Relaxed structures from a DFT study of these cases:
- an O vacancy with added F near the interface of Al2O3 on Ga-terminated GaAs(001)
- an O vacancy near the interface of Al2O3 on Ga-terminated GaAs(001)

They can include metastable forms and reference structures, such as a clean host or a free molecule. Learned potentials proposed many of the starting structures, and made any amorphous part.

A periodic cell (Al56As48Ga56H2O94, charge -2), relaxed in r2SCAN:
256
Lattice="11.3358 0 0 0 11.3358 0 -0.0466 0.1965 31.2178" pbc="T T T"
Ga 8.659 8.697 0.162
Ga 2.566 8.818 0.23
Ga 8.161 2.741 0.264
O 1.715 4.072 0.264
Ga 5.793 5.497 0.332
Ga 0.123 11.249 0.314
Ga 5.267 0.465 0.494
Ga 2.858 2.896 0.991
As 9.818 4.282 1.374
As 1.263 7.141 1.468
As 7.069 7.254 1.483
As 4.107 10.039 1.694
As 9.896 10.045 1.737
As 1.339 1.314 1.909
As 6.971 1.444 1.872
As 4.37 4.428 1.954
Ga 8.464 5.72 2.915
Ga 11.221 2.946 2.988
Ga 2.695 5.826 3.04
Ga 5.613 8.586 3.002
Ga 11.297 8.515 3.051
Ga 8.452 0.024 3.201
Ga 5.702 2.945 3.33
Ga 2.787 11.324 3.29
As 1.334 4.321 4.438
As 9.855 7.097 4.433
As 9.856 1.537 4.498
As 4.173 7.201 4.452
As 7.005 9.93 4.523
As 4.207 1.479 4.601
As 7.143 4.407 4.557
As 1.329 9.898 4.571
Ga 11.267 0.068 5.912
Ga 2.744 2.914 5.938
Ga 11.273 5.717 5.898
Ga 5.6 5.771 5.894
Ga 8.45 8.502 5.91
Ga 5.628 0.045 5.981
Ga 8.483 2.922 5.969
Ga 2.79 8.546 5.965
As 1.351 1.461 7.343
As 7.053 1.487 7.341
As 4.204 4.328 7.307
As 1.362 7.118 7.324
As 9.865 9.956 7.301
As 9.893 4.315 7.363
As 7.019 7.13 7.351
As 4.196 9.964 7.363
Ga 2.792 5.728 8.749
Ga 8.47 11.38 8.738
Ga 5.61 2.893 8.754
Ga 11.28 2.875 8.782
Ga 8.44 5.7 8.781
Ga 5.613 8.553 8.786
Ga 11.294 8.553 8.753
Ga 2.773 11.369 8.785
As 1.386 4.3 10.125
As 9.873 7.132 10.149
As 7.062 9.973 10.138
As 4.22 1.445 10.151
As 9.866 1.437 10.175
As 7.024 4.282 10.198
As 4.18 7.145 10.183
As 1.367 9.942 10.206
Ga 2.773 2.86 11.532
Ga 8.431 2.82 11.627
Ga 5.603 5.737 11.606
Ga 11.316 5.714 11.556
Ga 8.458 8.552 11.572
Ga 5.659 11.361 11.582
Ga 11.286 11.375 11.63
Ga 2.777 8.522 11.688
As 9.931 4.241 12.915
As 4.151 4.278 12.921
As 1.388 1.483 12.973
As 7.027 7.184 12.983
As 9.868 9.927 13.013
As 4.269 9.981 13.015
As 7.023 1.393 13.078
As 1.335 7.069 13.059
Ga 8.555 5.74 14.232
Ga 2.856 0.118 14.387
Ga 0.023 2.917 14.448
Ga 5.51 2.882 14.37
Ga 2.673 5.497 14.468
Ga 5.621 8.559 14.533
Ga 11.291 8.568 14.499
Ga 8.45 11.242 14.519
As 7.078 4.335 15.524
As 4.176 6.96 15.701
As 1.657 9.866 15.714
As 9.946 1.379 15.8
As 9.87 7.005 15.821
As 4.097 1.634 15.935
As 1.133 4.378 16.013
As 7.064 9.9 16.105
Ga 8.29 2.792 16.862
Ga 5.701 5.646 17.021
Ga 0.361 11.425 16.967
Ga 5.772 0.382 17.176
Ga 8.185 7.878 17.334
Ga 2.302 2.823 17.508
Ga 2.959 8.057 17.526
O 6.986 1.748 17.873
H 5.018 4.6 17.989
O 6.656 6.986 17.973
Ga 11.012 6.843 18.102
O 1.341 1.282 18.171
O 8.704 3.64 18.439
O 0.053 10.379 18.471
O 4.524 8.479 18.612
O 4.752 11.238 18.68
O 9.261 7.604 18.869
Al 0.972 8.879 18.935
O 2.772 3.923 18.994
O 11.166 5.168 19.014
Al 7.544 2.447 19.476
Al 5.839 7.603 19.531
Al 1.106 0.134 19.605
O 2.251 10.073 19.581
Al 9.988 3.917 19.684
Al 4.012 9.764 19.747
Al 4.352 4.071 20.035
Al 5.237 0.791 20.076
O 6.391 3.785 20.074
Al 1.336 4.771 20.065
O 4.881 6.021 20.154
O 6.942 0.759 20.311
O 0.301 3.188 20.341
O 1.867 6.618 20.285
O 9.089 2.372 20.386
O 7.248 6.937 20.534
O 6.124 9.336 20.501
Al 8.838 7.661 20.566
O 0.152 8.629 20.604
O 4.365 2.239 20.657
Al 7.191 5.205 20.824
O 10.896 11.362 20.764
O 9.008 4.958 20.889
Al 3.467 6.668 21.028
O 8.799 9.382 21.033
O 1.851 1.011 21.058
O 3.886 8.412 21.118
Al 7.379 10.509 21.193
O 4.318 11.027 21.186
O 3.082 4.677 21.284
Al 9.73 1.169 21.38
Al 0.562 7.079 21.433
Al 10.481 9.8 21.476
Al 0.886 2.319 21.712
O 0.331 5.286 21.714
Al 3.428 1.18 21.779
O 9.925 7.172 22.029
O 8.568 0.259 22.242
Al 5.057 9.29 22.19
Al 9.99 5.29 22.398
O 6.708 5.204 22.546
O 10.76 1.889 22.655
O 2.105 2.849 22.888
O 3.536 6.577 22.919
O 6.499 10.34 22.867
Al 2.926 4.543 23.046
O 1.055 7.68 23.053
O 6.024 7.89 23.067
O 6.666 2.135 23.264
O 9.013 3.892 23.341
Al 5.369 6.208 23.341
O 10.752 9.717 23.27
O 3.967 0.905 23.45
Al 7.226 3.814 23.514
O 3.722 9.444 23.565
O 4.572 4.395 23.656
Al 7.646 0.367 23.752
Al 10.649 7.671 23.804
Al 2.653 7.958 23.787
Al 9.831 2.495 24.027
O 10.598 5.874 24.043
Al 7.123 8.904 24.088
O 1.479 0.726 24.29
Al 5.319 1.664 24.268
Al 0.363 10.701 24.426
Al 3.066 10.928 24.427
Al 1.517 2.619 24.63
O 1.976 4.525 24.602
O 8.228 10.235 24.617
O 8.759 7.849 24.68
O 8.743 1.427 24.849
O 11.14 3.117 25.002
O 1.749 9.718 24.983
O 5.282 6.301 25.1
O 6.395 0.533 25.213
O 6.798 4.226 25.165
Al 4.981 4.475 25.419
Al 10.889 4.851 25.399
O 4.672 2.667 25.54
O 2.342 7.234 25.492
Al 9.471 9.41 25.509
O 11.007 8.203 25.57
O 6.099 8.981 25.632
O 10.614 10.8 25.81
O 3.962 11.408 25.93
Al 2.241 5.518 26.047
Al 1.324 8.509 26.212
O 9.393 5.147 26.339
Al 5.851 7.358 26.345
Al 7.778 1.173 26.413
O 2.022 2.335 26.386
Al 5.63 10.552 26.359
Al 8.965 7.118 26.491
Al 3.689 1.738 26.603
Al 7.6 4.591 26.705
O 3.741 4.891 26.678
O 0.616 5.284 26.772
O 7.34 6.526 26.816
O 7.918 2.803 27.05
O 8.871 8.932 27.103
Al 10.538 11.107 27.538
O 6.669 0.177 27.614
O 4.616 7.252 27.601
O 2.079 9.05 27.743
O 9.07 0.695 27.797
Al 0.86 2.318 27.778
O 6.055 4.548 27.807
O 4.818 9.861 27.843
O 0.698 0.573 28.02
O 10.676 3.177 28.002
O 9.942 6.938 27.995
Al 10.412 5.199 28.095
O 4.344 1.693 28.218
Al 4.516 5.556 28.28
Al 9.014 2.674 28.433
Al 3.734 8.562 28.378
O 11.002 9.721 28.506
O 8.64 4.531 28.767
Al 9.653 8.565 28.762
Al 4.836 11.334 28.768
Al 1.418 10.37 28.914
O 1.858 2.848 29.129
O 3.064 5.376 29.173
Al 7.695 11.465 29.21
Al 6.962 4.874 29.295
O 3.02 11.303 29.294
Al 3.135 1.729 29.538
O 0.112 5.363 29.583
O 5.706 6.059 29.74
O 8.42 9.85 29.712
Al 1.718 4.582 29.811
O 8.287 1.853 29.874
O 3.497 8.482 30.054
O 6.012 11.456 30.083
H 10.765 0.951 30.397
O 9.785 7.734 30.466
O 1.168 10.141 30.697
O 6.891 4.212 30.92
O 3.945 1.972 31.058
Ga 10.855 6.265 31.14

A periodic cell (Al56As48Ga56H2O94, charge -1, net moment 1 μB), relaxed in r2SCAN:
256
Lattice="11.3358 0 0 0 11.3358 0 -0.0466 0.1965 31.2178" pbc="T T T"
Ga 8.662 8.702 0.167
Ga 2.566 8.821 0.233
Ga 8.164 2.743 0.264
O 1.723 4.078 0.265
Ga 5.796 5.5 0.337
Ga 0.128 11.253 0.322
Ga 5.268 0.468 0.494
Ga 2.863 2.9 0.993
As 9.822 4.283 1.38
As 1.267 7.143 1.472
As 7.074 7.255 1.49
As 4.11 10.041 1.699
As 9.901 10.047 1.744
As 1.346 1.318 1.917
As 6.975 1.445 1.873
As 4.376 4.429 1.962
Ga 8.47 5.722 2.921
Ga 11.227 2.949 2.992
Ga 2.7 5.828 3.043
Ga 5.618 8.589 3.005
Ga 11.304 8.517 3.055
Ga 8.457 0.027 3.204
Ga 5.71 2.946 3.334
Ga 2.795 11.327 3.297
As 1.342 4.323 4.447
As 9.865 7.099 4.443
As 9.863 1.538 4.505
As 4.18 7.202 4.459
As 7.012 9.932 4.53
As 4.218 1.481 4.61
As 7.151 4.408 4.566
As 1.339 9.898 4.58
Ga 11.277 0.07 5.915
Ga 2.754 2.916 5.941
Ga 11.284 5.718 5.906
Ga 5.608 5.773 5.897
Ga 8.459 8.504 5.913
Ga 5.639 0.047 5.986
Ga 8.493 2.924 5.976
Ga 2.801 8.546 5.974
As 4.214 4.329 7.317
As 1.377 7.116 7.342
As 9.876 9.958 7.31
As 1.362 1.463 7.35
As 7.066 1.487 7.354
As 9.904 4.316 7.374
As 7.029 7.132 7.358
As 4.211 9.965 7.375
Ga 8.485 11.38 8.746
Ga 5.621 2.896 8.759
Ga 11.293 2.877 8.785
Ga 2.809 5.724 8.764
Ga 8.449 5.702 8.782
Ga 5.632 8.556 8.793
Ga 11.306 8.555 8.757
Ga 2.785 11.372 8.785
As 1.399 4.294 10.142
As 4.231 1.446 10.159
As 9.881 1.44 10.188
As 7.037 4.285 10.208
As 4.205 7.147 10.198
As 9.88 7.135 10.156
As 1.382 9.944 10.212
As 7.082 9.973 10.157
Ga 2.788 2.853 11.544
Ga 8.441 2.823 11.628
Ga -0.014 5.718 11.552
Ga 5.626 5.74 11.62
Ga 8.482 8.555 11.589
Ga 5.675 11.37 11.584
Ga 11.305 11.377 11.632
Ga 2.796 8.526 11.684
As 9.949 4.239 12.92
As 4.167 4.279 12.93
As 1.41 1.466 12.997
As 7.059 7.183 13.015
As 9.897 9.933 13.034
As 4.292 9.979 13.021
As 7.036 1.398 13.089
As 1.353 7.068 13.055
Ga 8.579 5.715 14.256
Ga 2.914 0.125 14.405
Ga 0.038 2.914 14.444
Ga 5.526 2.889 14.376
Ga 2.664 5.481 14.455
Ga -0.002 8.563 14.495
Ga 5.642 8.57 14.54
Ga 8.46 11.248 14.52
As 7.083 4.345 15.548
As 4.177 6.945 15.683
As 1.675 9.888 15.748
As 9.949 1.391 15.795
As 9.873 7.053 15.83
As 4.111 1.655 15.954
As 1.132 4.38 16.014
As 7.071 9.918 16.118
Ga 8.297 2.797 16.876
Ga 0.339 0.115 16.978
Ga 5.708 5.667 17.038
Ga 5.774 0.396 17.197
Ga 8.183 7.924 17.347
Ga 2.946 8.125 17.401
Ga 2.298 2.834 17.518
O 6.995 1.754 17.878
H 5.022 4.629 18.003
Ga 11.011 6.801 18.049
O 6.629 7.057 17.962
O 1.328 1.29 18.176
O 8.704 3.662 18.441
O -0.003 10.4 18.47
O 4.402 8.469 18.596
O 4.728 11.247 18.683
O 9.313 7.593 18.854
O 2.771 3.938 18.992
O 11.176 5.191 19.004
Al 0.888 8.917 18.977
Al 7.526 2.455 19.486
Al 5.798 7.623 19.531
O 2.21 10.058 19.543
Al 1.078 0.152 19.61
Al 9.983 3.929 19.686
Al 3.981 9.776 19.757
Al 4.34 4.085 20.044
Al 5.201 0.804 20.088
O 6.375 3.802 20.07
Al 1.341 4.789 20.079
O 4.856 6.046 20.155
O 6.91 0.768 20.31
O 0.293 3.205 20.328
O 1.843 6.653 20.279
O 9.074 2.381 20.384
O 7.244 6.944 20.494
O 6.076 9.34 20.45
Al 8.843 7.649 20.555
O 0.096 8.634 20.606
O 4.342 2.259 20.668
Al 7.188 5.217 20.821
O 10.876 11.364 20.763
O 9.005 4.975 20.88
O 1.83 1.019 21.046
Al 3.441 6.69 21.034
O 8.764 9.374 21.006
O 3.86 8.431 21.116
Al 7.348 10.506 21.174
O 4.273 11.041 21.184
O 3.05 4.697 21.277
Al 9.712 1.176 21.379
Al 0.538 7.088 21.446
Al 10.43 9.816 21.493
Al 0.868 2.332 21.705
O 0.319 5.293 21.706
Al 3.396 1.211 21.799
O 9.91 7.173 22.031
O 8.556 0.244 22.224
Al 5.025 9.296 22.204
Al 9.978 5.291 22.405
O 6.705 5.215 22.538
O 10.745 1.901 22.643
O 6.477 10.338 22.84
O 2.112 2.839 22.872
O 3.518 6.588 22.917
Al 2.919 4.551 23.046
O 6.009 7.894 23.048
O 1.037 7.691 23.054
O 6.656 2.138 23.256
O 9.001 3.895 23.331
Al 5.357 6.212 23.337
O 10.733 9.723 23.271
O 3.959 0.903 23.453
Al 7.213 3.819 23.511
O 4.569 4.406 23.641
O 3.707 9.445 23.569
Al 7.637 0.366 23.742
Al 10.629 7.67 23.818
Al 2.631 7.963 23.802
Al 9.82 2.501 24.026
O 10.595 5.872 24.041
Al 7.112 8.895 24.082
O 1.468 0.725 24.283
Al 5.315 1.66 24.269
Al 0.351 10.699 24.431
Al 3.055 10.93 24.435
Al 1.513 2.618 24.63
O 1.974 4.519 24.596
O 8.218 10.226 24.594
O 8.752 7.846 24.676
O 8.736 1.422 24.836
O 11.134 3.121 24.991
O 1.738 9.714 24.986
O 5.273 6.308 25.093
O 6.391 0.528 25.204
O 6.789 4.231 25.16
Al 4.975 4.479 25.414
Al 10.877 4.851 25.404
O 4.662 2.671 25.529
O 2.325 7.231 25.495
Al 9.455 9.412 25.511
O 10.995 8.206 25.572
O 6.089 8.98 25.623
O 10.598 10.802 25.81
O 3.956 11.412 25.93
Al 2.232 5.514 26.049
Al 1.311 8.508 26.224
O 9.382 5.152 26.335
Al 5.841 7.359 26.344
Al 7.774 1.172 26.411
O 2.015 2.335 26.384
Al 5.624 10.551 26.36
Al 8.953 7.118 26.497
Al 3.685 1.744 26.603
Al 7.59 4.592 26.707
O 3.737 4.891 26.671
O 0.607 5.282 26.769
O 7.328 6.526 26.813
O 7.914 2.803 27.04
O 8.856 8.931 27.102
Al 10.533 11.109 27.54
O 6.667 0.175 27.607
O 4.608 7.253 27.599
O 2.075 9.05 27.747
O 9.065 0.698 27.793
Al 0.854 2.319 27.781
O 6.046 4.546 27.806
O 4.812 9.861 27.842
O 0.693 0.574 28.02
O 10.669 3.179 27.998
O 9.934 6.938 27.997
Al 10.402 5.199 28.1
O 4.34 1.694 28.218
Al 4.508 5.557 28.279
Al 9.007 2.674 28.428
Al 3.73 8.561 28.382
O 10.997 9.72 28.501
O 8.629 4.531 28.758
Al 9.646 8.567 28.765
Al 4.826 11.332 28.771
Al 1.413 10.372 28.918
O 1.855 2.852 29.129
O 3.044 5.388 29.154
Al 7.69 11.466 29.21
Al 6.953 4.871 29.296
O 3.013 11.307 29.296
Al 3.132 1.733 29.541
O 0.102 5.362 29.588
O 5.693 6.052 29.744
O 8.419 9.852 29.714
Al 1.711 4.586 29.811
O 8.282 1.855 29.872
O 3.499 8.489 30.059
O 6.007 11.458 30.081
H 10.768 0.959 30.407
O 9.785 7.737 30.47
O 1.165 10.141 30.7
O 6.894 4.216 30.924
O 3.946 1.975 31.059
Ga 10.854 6.269 31.145

A periodic cell (Al56As48Ga56H2O94), relaxed in r2SCAN:
256
Lattice="11.3358 0 0 0 11.3358 0 -0.0466 0.1965 31.2178" pbc="T T T"
Ga 8.665 8.704 0.167
Ga 2.567 8.825 0.234
Ga 8.164 2.746 0.266
O 1.73 4.09 0.272
Ga 5.797 5.504 0.337
Ga 0.128 11.257 0.32
Ga 5.27 0.471 0.498
Ga 2.866 2.905 0.995
As 9.823 4.288 1.384
As 1.267 7.148 1.475
As 7.074 7.262 1.492
As 4.109 10.046 1.703
As 9.901 10.053 1.746
As 1.345 1.325 1.918
As 6.975 1.452 1.878
As 4.377 4.436 1.965
Ga 8.471 5.73 2.919
Ga 11.229 2.957 2.991
Ga 2.701 5.836 3.04
Ga 5.618 8.596 3.004
Ga 11.306 8.525 3.054
Ga 8.458 0.035 3.202
Ga 5.712 2.955 3.334
Ga 2.795 11.335 3.296
As 1.342 4.332 4.449
As 9.866 7.108 4.445
As 9.863 1.547 4.508
As 4.179 7.211 4.463
As 7.013 9.941 4.533
As 4.218 1.49 4.612
As 7.152 4.417 4.569
As 1.339 9.908 4.583
Ga 11.277 0.08 5.91
Ga 2.754 2.928 5.935
Ga 11.285 5.729 5.903
Ga 5.61 5.784 5.892
Ga 8.461 8.515 5.908
Ga 5.64 0.057 5.983
Ga 8.492 2.933 5.973
Ga 2.803 8.559 5.972
As 1.361 1.475 7.35
As 4.215 4.341 7.317
As 1.375 7.131 7.347
As 9.875 9.97 7.312
As 7.064 1.499 7.359
As 9.903 4.326 7.377
As 7.031 7.144 7.357
As 4.213 9.977 7.379
Ga 8.485 0.056 8.742
Ga 2.787 0.055 8.776
Ga 5.618 2.91 8.753
Ga 11.29 2.884 8.778
Ga 2.814 5.742 8.754
Ga 8.449 5.715 8.774
Ga 5.64 8.571 8.786
Ga 11.302 8.569 8.754
As 1.4 4.31 10.131
As 9.879 1.449 10.195
As 4.229 1.461 10.165
As 7.037 4.299 10.207
As 9.871 7.15 10.161
As 4.215 7.161 10.197
As 1.383 9.964 10.21
As 7.085 9.987 10.163
Ga 2.781 2.876 11.53
Ga -0.012 5.728 11.526
Ga 8.427 2.827 11.62
Ga 5.639 5.758 11.615
Ga 8.476 8.567 11.597
Ga 5.677 11.386 11.58
Ga 11.3 11.382 11.631
Ga 2.816 8.562 11.66
As 4.178 4.286 12.924
As 9.93 4.272 12.906
As 1.408 1.489 12.993
As 1.351 7.102 13.019
As 7.039 7.214 13.039
As 4.295 10.004 13.026
As 7.031 1.411 13.101
As 9.897 9.937 13.053
Ga 8.561 5.737 14.245
Ga 2.901 0.139 14.397
Ga 5.534 2.912 14.389
Ga 11.274 2.866 14.386
Ga 2.758 5.622 14.373
Ga 0.068 8.611 14.484
Ga 8.448 11.251 14.525
Ga 5.619 8.603 14.577
As 7.081 4.374 15.557
As 9.937 1.385 15.822
As 4.141 7.009 15.762
As 9.86 7.104 15.821
As 1.717 9.903 15.766
As 1.354 4.212 15.886
As 4.145 1.628 15.965
As 7.105 9.894 16.132
Ga 8.275 2.8 16.877
Ga 0.358 0.106 16.981
Ga 5.709 5.697 17.051
Ga 5.805 0.358 17.219
Ga 11.254 5.669 17.184
Ga 8.245 7.946 17.468
Ga 2.781 8.024 17.52
Ga 2.43 2.735 17.581
O 6.999 1.75 17.874
H 5.036 4.641 17.997
O 6.628 7.085 17.961
O 1.339 1.289 18.186
O 8.733 3.664 18.424
O 0.014 10.397 18.471
O 4.324 8.417 18.613
O 4.732 11.235 18.684
O 11.24 5.052 18.891
O 9.358 7.792 18.88
O 2.81 3.915 18.987
Al 0.923 8.962 19.026
Al 7.524 2.428 19.494
Al 5.789 7.61 19.538
Al 1.083 0.168 19.639
O 2.227 10.094 19.572
Al 9.997 3.867 19.698
Al 3.995 9.759 19.769
Al 5.196 0.792 20.096
O 6.389 3.791 20.066
Al 4.366 4.08 20.074
Al 1.37 4.751 20.104
O 4.846 6.027 20.169
O 6.905 0.761 20.299
O 9.094 2.335 20.346
O 1.833 6.631 20.254
O 0.308 3.174 20.353
O 6.062 9.329 20.425
O 7.258 6.924 20.474
Al 8.841 7.683 20.531
O 0.106 8.623 20.586
O 4.348 2.252 20.678
Al 7.216 5.203 20.82
O 10.882 11.348 20.771
O 9.025 4.932 20.86
Al 3.428 6.686 21.037
O 1.839 1.017 21.067
O 3.852 8.423 21.131
O 8.754 9.38 21.074
Al 7.338 10.503 21.189
O 4.28 11.034 21.191
O 3.026 4.675 21.276
Al 9.716 1.159 21.391
Al 0.519 7.072 21.423
Al 10.436 9.798 21.502
O 0.294 5.282 21.647
Al 0.873 2.313 21.745
Al 3.405 1.202 21.819
O 9.914 7.163 22.008
O 8.533 0.265 22.227
Al 5.013 9.286 22.228
Al 9.971 5.281 22.393
O 6.717 5.205 22.53
O 10.74 1.886 22.656
O 6.464 10.329 22.837
O 2.12 2.834 22.891
O 3.511 6.568 22.913
O 1.036 7.67 23.032
O 6.009 7.883 23.041
Al 2.928 4.547 23.059
O 6.648 2.13 23.262
O 8.998 3.882 23.321
Al 5.364 6.201 23.334
O 10.749 9.715 23.269
O 3.963 0.888 23.465
Al 7.21 3.809 23.516
O 4.582 4.398 23.634
O 3.7 9.431 23.579
Al 7.635 0.364 23.755
Al 10.63 7.658 23.814
Al 2.623 7.948 23.803
Al 9.816 2.496 24.038
O 10.604 5.856 24.02
Al 7.118 8.882 24.079
O 1.469 0.723 24.291
Al 5.314 1.648 24.284
Al 0.352 10.696 24.438
Al 3.054 10.92 24.452
O 1.979 4.518 24.602
O 8.224 10.215 24.578
Al 1.517 2.617 24.65
O 8.754 7.835 24.668
O 8.734 1.417 24.846
O 11.136 3.121 24.992
O 1.734 9.708 24.992
O 5.272 6.303 25.088
O 6.395 0.518 25.211
O 6.791 4.227 25.162
Al 4.978 4.475 25.417
Al 10.878 4.852 25.403
O 4.659 2.668 25.533
O 2.32 7.225 25.492
Al 9.455 9.404 25.509
O 10.995 8.195 25.566
O 6.092 8.975 25.619
O 10.594 10.796 25.811
O 3.96 11.408 25.94
Al 2.233 5.512 26.059
Al 1.308 8.501 26.23
O 9.382 5.154 26.328
Al 5.839 7.354 26.343
Al 7.774 1.169 26.423
O 2.017 2.334 26.397
Al 5.629 10.541 26.369
Al 8.952 7.112 26.5
Al 3.687 1.741 26.615
Al 7.592 4.59 26.711
O 3.74 4.887 26.671
O 0.606 5.283 26.769
O 7.326 6.522 26.811
O 7.915 2.802 27.044
O 8.854 8.924 27.099
Al 10.532 11.106 27.542
O 4.606 7.249 27.596
O 6.669 11.507 27.614
O 9.066 0.697 27.799
Al 0.854 2.316 27.794
O 6.045 4.544 27.808
O 2.076 9.044 27.751
O 4.816 9.855 27.848
O 0.692 0.57 28.023
O 10.67 3.18 28.002
O 9.932 6.935 28
Al 10.403 5.197 28.103
O 4.343 1.691 28.227
Al 4.507 5.555 28.28
Al 9.008 2.674 28.432
Al 3.731 8.555 28.387
O 10.997 9.714 28.499
O 8.628 4.532 28.755
Al 9.645 8.564 28.765
Al 4.826 11.327 28.778
Al 1.413 10.368 28.919
O 1.854 2.848 29.142
O 3.038 5.39 29.146
Al 7.69 11.465 29.216
Al 6.952 4.872 29.297
O 3.014 11.303 29.301
Al 3.134 1.729 29.548
O 0.1 5.36 29.592
O 5.689 6.05 29.745
O 8.421 9.851 29.716
Al 1.712 4.587 29.815
O 8.283 1.857 29.877
O 3.503 8.487 30.065
O 6.009 11.456 30.088
H 10.769 0.965 30.409
O 9.785 7.737 30.473
O 1.163 10.142 30.703
O 6.902 4.225 30.929
O 3.947 1.976 31.067
Ga 10.854 6.272 31.145
